* α-tungsten monoboride, (110) face, 4.4 Å film: DFT-PBE density of states within about 0.4 eV of the Fermi level 0.424 states/eV per atom
* AlCuTi2 (Pmmm): PET-OMat-S (machine-learned potential) energy of formation -0.23 eV per atom